DFT results

Si dangling bond (backed by three O) with added Cl near the interface of SiO2 on Si0.75Ge0.25(110) strained to Si, 4.3 Å into the a-SiO<sub>2</sub> from interface 2
functional: r2SCAN
remark: one site in one model; shallow levels aren't counted; a lower structure may be missing
equilibrium defect charge state across the full band gap of Si<sub>0.75</sub>Ge<sub>0.25</sub>: 0.00 e

N on Si's site with added H near the interface of HfO2/SiO2 on Si0.75Ge0.25(001) strained to Si, 2.7 Å from interface 1 into the Si<sub>0.75</sub>Ge<sub>0.25</sub>, whose upper (001) face abuts SiO<sub>2</sub>
functional: HSE06
remark: one site in one model; shallow levels aren't counted
equilibrium defect charge state across the full band gap of Si<sub>0.75</sub>Ge<sub>0.25</sub>: 0.00 e